Calculated properties

Compound, Symmetry, Case, Functional, "Average Be–As bond length (4 bonds of the defect Be, 64-site supercell, single k-point) [Å]"
zinc-blende GaAs, No. 216, "As–Be complex (As_Ga–Be_Ga), charge state -1, Cs symmetry", RPBE at r²SCAN's lattice, 2.271